Task: estimate the PBEsol ΔSCF on HSE06 geometries result for an O atom (bonded to 2 Al at 1.69 to 1.71 Å with an angle of 121°; 3.2 Å from the defect's centre; 2.4 Å into the amorphous Al2O3 from the interface) at a Si dangling bond (backed by two Si and one O) (charge 0; spin moment 1 μB; 0.6 Å into the Si from the interface) in a stack of Al2O3-covered Si(001) (remark: atoms' shifts narrowly missed their lab check; one small model of the interface).
Answer: initial-state part of the O 1s shift (relative to the mean line inside the amorphous Al2O3 without the defect) -0.86 eV and final-state (screening) part of the O 1s shift (relative to the mean line inside the amorphous Al2O3 without the defect) -0.36 eV